Calculated properties

AlRh$_4$Y$_2$Ge$_3$ (P$\bar{4}$m2) by DFT-HSE06 => incompressibility 152 GPa